Computed values

Cs2HgK2Sb2 (R-3m), (11-20) facet, 6.1-Å-thick slab / HSE06 / conduction band minimum below the vacuum level 1.5 eV
Nb4Ru (C2/m), (100) facet, 12.9-Å-thick slab / HSE06 / WF 3.4 eV
HfNb2IrO8 (Cmmm) / r2SCAN / electronic density of states near the Fermi level (within about 0.4 eV) 0.135 states/eV per atom
Al5NP3As (Imm2), (100) surface, 3.8 Å film / HSE06 (remark: doubtful: it includes the strain energy of another functional's geometry) / surface energy 0.7 J m⁻²
NbSi8Ta2W (P2/m), Hf atom occupying a Ta lattice site (site 2 of 2), 1/8 substitution / PBEsol (remark: doubtful) / electronic density of states near the Fermi level (within about 0.4 eV) 0.263 states/eV per atom
BrRhTe (P2_1/m), two-dimensional crystal, 2 monolayers / HSE06+D3 / cleaving energy 0.3 J m⁻²
Ba2VS4 (I4/mmm) / HSE06 (remark: doubtful: the run may have ended in a false, metastable or unconverged electronic or spin state) / electronic density of states near the Fermi level (within about 0.2 eV) 0.184 states/eV per atom / spin polarisation near the Fermi level 99.45 % / largest single-site spin moment (m_max) 1.410 μ_B
Br2Cl2Cs2Pt (Pmm2), neutral Pt antisite on the Br site, simulation box of 28 atoms / TM / total spin moment ms of the cell 1 μ_B / largest single-site spin moment (m_max) 0.631 μ_B
Al3IrPd2Y3 (P-62m), (10-10) facet, 18.1-Å-thick slab / LDA (remark: doubtful: it includes the strain energy of another functional's geometry) / surface energy 1.7 J m⁻²
FeN2 (iron dinitride) (Pnnm), (010) facet, 4.6-Å-thick slab / r2SCAN+rVV10 / net magnetic moment μ 0.5 μB/atom
Au2Bi4Rh (C2/m), neutral Au antisite on the Rh site, simulation box of 28 atoms / BLYP / electronic density of states near the Fermi level (within about 0.4 eV) 0.474 states/eV per atom
ScPdCu2Ni2 (Imm2) / PBEsol / theoretical band gap Eg 0.0 eV
F6KRh (R-3), (11-20) facet, 3.7-Å-thick slab / r2SCAN / net magnetic moment μ 0.2 μB/atom
AuCu4La2Sn3 (C222), Cd atom occupying a Cu lattice site (site 1 of 3), 1/12 substitution / PBEsol / electronic density of states near the Fermi level (within about 0.4 eV) 0.443 states/eV per atom
CuP2 (copper diphosphide) (P2_1/c), neutral Cu antisite on the P site (5-fold site), supercell of 24 atoms, under copper-rich conditions / PBEsol / defect formation enthalpy ΔHf 1.9 eV
AgMg3Zn8 (P3m1), neutral vacancy on the Zn sublattice (site 2 of 4), 36-atom supercell, referenced to the pure elements / r2SCAN / defect formation enthalpy ΔHf 0.5 eV
Pb3Se4Sn (C2/m), (010) facet, 8.6-Å-thick slab / PBEsol / theoretical band gap Eg 0.8 eV
Ta2Se3S3 (Pm) / r2SCAN+rVV10 / theoretical band gap Eg 0.0 eV
BCaNRu (P4/nmm), Ir atom occupying a Ru lattice site, 25% Ir doping / vdW-DF3-opt1 / electronic density of states near the Fermi level (within about 0.4 eV) 0.465 states/eV per atom
Al6Sc2Y (P6/mmm), (10-10) facet, 13.4-Å-thick slab / HSE12s / WF 4.4 eV
AsAuCa (P-6m2), (11-20) facet, 19.5-Å-thick slab / rev-vdW-DF2 / WF 4.1 eV
AgGe3Hg2Yb3 (Amm2) / r2SCAN / Hg–neighbour distance averaged over the 12 closest atoms 3.141 angstrom
B2O6SnTi (R-3), Ta atom occupying a Ti lattice site, 1/4 substitution / r2SCAN (remark: doubtful: the cells may differ in a second way, such as a distortion that only some of them made, so their differences needn't come from the stated change) / length of lattice vector a 4.938 angstrom / lattice parameter c 16.72 angstrom / relative change in mean atomic volume 5.898 %
Sc4NiCu3 (P4/mmm) / HSE06 / electronic density of states near the Fermi level (within about 0.2 eV) 0.596 states/eV per atom